PBEsol run on monoclinic AlPd8Fe2 (space group C2/m, monoclinic), (001) surface, 11.6 Å thick film finished: E_vac − EF = 4.59 eV